Simulation summary

Formula  System  Theory  Remark  Result
a-Ga-Zn-O (cation ratio Ga:Zn = 5:1)  O atom (bonded to 3 Ga; 2.80 Å from the defect) at interstitial H (charge -1; as H on metal; nearest metals Ga at 1.5 Å, Zn at 2.0 Å, Ga at 3.0 Å, Ga at 3.3 Å and Ga at 3.3 Å)  LAK on r2SCAN geometries  such values missed their lab check; a learned potential made the glass; usually not the lowest form at this charge; includes a lasting rearrangement of the glass  ¹⁷O quadrupole coupling C_Q (eQV_zz/h) 4.40 MHz
a-Ga-Zn-O (cation ratio Ga:Zn = 2:1)  O atom (bonded to 2 Ga and 2 Zn; 2.84 Å from the defect) at an O vacancy (charge 0; the missing O was bonded to 3 Ga; nearest metals Ga at 1.5 Å, Ga at 1.9 Å, Ga at 2.2 Å, Ga at 3.1 Å and Zn at 3.4 Å)  DFT-r2SCAN  such values missed their lab check; a learned potential made the glass; includes a lasting rearrangement of the glass  ¹⁷O quadrupole coupling C_Q (eQV_zz/h) 2.91 MHz; quadrupolar asymmetry parameter η_Q 0.88
amorphous In-Ga-Zn oxide (In:Ga:Zn = 2:3:1)  O atom (neighbours Ga at 1.88 Å (which has 4 O), In at 2.13 Å (5 O), In at 2.17 Å (6 O); 2.78 Å from the defect) at an O vacancy (charge +2; the missing O was bonded to 2 In, 1 Ga and 1 Zn; nearest metals In at 2.0 Å, Zn at 2.0 Å, In at 2.4 Å, Ga at 2.6 Å and Ga at 3.6 Å)  LAK on r2SCAN geometries  such values missed their lab check; a learned potential made the glass  ¹⁷O quadrupole coupling C_Q (eQV_zz/h) 4.13 MHz; quadrupolar asymmetry parameter η_Q 0.08